amorphous HfO₂ (6.7 OH per nm²) after substitution of Br for OH at 0.8 per nm², recoil ejection of Br from the surface, kick along the outward normal to the Br atom, which has 1 Br-Hf bond to the surface and is outermost, 1.19 nm² cell at 0 K by r2SCAN molecular dynamics (remark: not checked against measurements; it probably comes clear as an ion, and the cost of making it neutral is counted; a learned potential made the glass) => outward E_kin of Br after escape (estimate for 5.808 eV recoil) 0.11 eV